According to r2SCAN on HSE06 geometries, a Zr dopant on a Hf site next to a S dopant on an O site (Zr_{Hf}–S_{O}) in m-HfO2 (charge -1, spin 1/2, on the O site with 3 Hf at a mean 2.08 Å, about C1 symmetry, nucleus: Hf with 6 O at 2.04 to 2.34 Å and 1 S at 2.37 Å, 4.47 Å from the atom with the most spin) (remark: hardly checked against measurements for such a metal; the isotropic part lacks core polarization) has a ¹⁷⁷Hf isotropic hyperfine parameter a_iso of 7.68 MHz and an axial part (A∥ − A_iso)/2 of the ¹⁷⁷Hf hyperfine tensor of 0.41 MHz.

According to HSE06, Ga on Hf's site next to Sc on Hf's site in HfZrO4 (Pc) (polar orthorhombic phase, Hf and Zr in alternate (001) planes, charge -1, spin 1/2, about C1 symmetry, nucleus: Hf with 7 O at 2.03 to 2.26 Å, 3.75 Å from the atom with the most spin) (remark: this charge is never the stable one; the isotropic part lacks core polarization) has a ¹⁷⁷Hf isotropic hyperfine parameter a_iso of -3.35 MHz and an axial part (A∥ − A_iso)/2 of the ¹⁷⁷Hf hyperfine tensor of 0.10 MHz.